Calculated properties

C24H16Cl4Hg2N6 [P-1]
functional: r²SCAN+rVV10
mean Bader charge (Hg): 0.94 e
mean Bader charge (C): 0.27 e
mean Bader charge (N): -1.28 e
mean Bader charge (H): 0.09 e
mean Bader charge (Cl): -0.55 e

rhombohedral La$_{8}$NSe$_{4}$S$_{3}$ [R$\bar{3}$m]
functional: r²SCAN+rVV10
field gradient Vzz (N): 0.19 ×10²¹ V/m²
field gradient's asymmetry (N): 0.00
quadrupole coupling size (N): 0.094 MHz
highest NQR line (N): 0.070 MHz
field gradient Vzz (S): 0.36 ×10²¹ V/m²
field gradient's asymmetry (S): 0.57

Ca2MnO3Cl [P4/nmm]
functional: r²SCAN+U+rVV10
mean electron effective mass: 1.20 m_e

monoclinic InCoLa [C2/m]
functional: DFT (r2SCAN)
largest spin moment within a sphere: 0.82 μB

trigonal V$_{2}$NiBiO$_{8}$ [P$\bar{3}$m1]
functional: r²SCAN+U
site moments (Bi): 0.08 μB
site moments (Ni): 1.75 μB

monoclinic VCo$_{2}$Se$_{4}$ [C2/m]
functional: DFT (r2SCAN)
quadrupole coupling size (V): 3.09 MHz
highest NQR line (V): 0.647 MHz

orthorhombic InCd$_{2}$Ca$_{3}$ [Cmmm]
functional: DFT (r2SCAN)
plasma frequency: 5.66 eV
rms Fermi velocity: 7.91 ×10⁵ m/s
resistivity times mean free path: 12.9 ×10⁻¹⁶ Ω m²
lowest plasma frequency: 5.56 eV
highest plasma frequency: 5.74 eV
resistivity times mean free path along best axis: 12.2 ×10⁻¹⁶ Ω m²

rhombohedral TlLiCsSb [R3m]
functional: r²SCAN+rVV10
electrons per atom (filled shells, Cs 5p): 5.9
band centre from the valence band top (filled shells, Cs 5p): -9.98 eV
electrons per atom (filled shells, Tl 6s): 1.7
band centre from the valence band top (filled shells, Tl 6s): -5.85 eV
electrons per atom (filled shells, Tl 6p): 1.7
electrons per atom (filled shells, Sb 5s): 1.6